With r²SCAN, we obtain for tetragonal Zr2ReRh [No. 123] a D(E) averaged from about 0.2 eV below to about 0.2 eV above EF of 0.284 states/eV per atom.